the reaction Ru(Me-amd)(CO)2* → Ru(Me-amd)(CO)* + CO* on Ru(10-11) (Me-amd: N,N'-dimethylacetamidinate) was studied in rev-vdW-DF2 (remark: this method puts whole depositions too far uphill; close to its periodic image, so may depend on the cell's size), where its reaction energy at infinite separation of the adsorbed species equals -0.30 eV.